DFT results

When oxygen trapped by the tungsten vacancy in N1 W1 (#221) (O next to 3 W, host N displaced off the lattice sites) is calculated with PBEsol on rescaled r²SCAN geometries (remark: not checked against measurements; the lowest interstitial has a host atom off its site, which may take a high barrier to reach; in the undisturbed crystal it would dissolve less, bind to vacancies much more strongly and perhaps move faster), the interstitial O–vacancy binding energy without zero-point correction (positive = attractive) is 2.51 eV and the O–vacancy binding energy (relative to interstitial O, positive for attraction, with r2SCAN ZPE correction) is 2.50 eV.

We ran r²SCAN+rVV10 on rescaled r²SCAN geometries on O trapped at a vacancy of Ta in TaSi2 (P6222) (O next to 3 Si) (remark: not checked against measurements) and found that its interstitial O–vacancy binding energy without zero-point correction (positive = attractive) is 1.80 eV and its O–vacancy binding energy (relative to interstitial O, positive for attraction, with r2SCAN ZPE correction) is 1.81 eV.

When oxygen trapped by the zirconium vacancy in C1 Zr1 (#225) (O next to 5 Zr, host C displaced off the lattice sites) is calculated with PBEsol on rescaled r²SCAN geometries (remark: not checked against measurements; the lone vacancy reconstructs, with host C displaced off the lattice sites), the interstitial O–vacancy binding energy without zero-point correction (positive = attractive) is 4.34 eV and the O–vacancy binding energy (relative to interstitial O, positive for attraction, with r2SCAN ZPE correction) is 4.33 eV.